DFT results

MgLaPd2Al [P4/nmm], (100) surface, 12.8 Å film by SevenNet-0 (machine-learned potential) => surface formation energy 0.82 J/m^2
tetragonal La$_{4}$CaTe$_{5}$ (100) surface [I4/mmm, No. 139], 9.0 Å thick film by HISS (remark: doubtful: it includes the strain energy of another functional's geometry) => surface formation energy 0.73 J/m^2
tetragonal MgBaAsF (100) surface [P4/nmm, No. 129], 10.9 Å thick film by SevenNet-l3i5+D3(BJ) (machine-learned potential) => surface formation energy 0.84 J/m^2
monoclinic VFrTe$_{2}$ (001) surface [C2/c, No. 15], 11.3 Å thick film by r²SCAN => surface formation energy 0.37 J/m^2
monoclinic Ga$_{2}$In$_{3}$PAs$_{4}$ (010) surface [Cm, No. 8], 4.2 Å thick film by r2SCAN+rVV10 (remark: doubtful: it includes the strain energy of another functional's geometry) => surface formation energy 0.62 J/m^2
monoclinic BiLaO$_{4}$ (001) surface [C2/c, No. 15], 8.3 Å thick film by HSE => surface formation energy 0.96 J/m^2
orthorhombic GaY$_{2}$Te (001) surface [Cmcm, No. 63], 10.3 Å thick film by r2SCAN+SOC (remark: doubtful: it includes the strain energy of another functional's geometry) => surface formation energy 1.08 J/m^2
tetragonal Rh$_{2}$BaGe$_{2}$ (101) surface [I4/mmm, No. 139], 3.9 Å thick film by HISS (remark: doubtful: it includes the strain energy of another functional's geometry) => surface formation energy 1.28 J/m^2
Ga2PSb [C2/m], (010) surface, 5.5 Å film by GGA-PBEsol => surface formation energy 0.71 J/m^2
cubic IrMn$_{3}$ (111) surface [Pm$\bar{3}$m, No. 221], 4.1 Å thick film by GGA-PBEsol => surface formation energy 2.60 J/m^2
SrNiGe3 [I4mm], (100) surface, 8.7 Å film by r²SCAN => surface formation energy 0.82 J/m^2
monoclinic CdTlRbSe$_{2}$ (010) surface [C2/m, No. 12], 8.8 Å thick film by r²SCAN (remark: doubtful: it includes the strain energy of another functional's geometry) => surface formation energy 0.30 J/m^2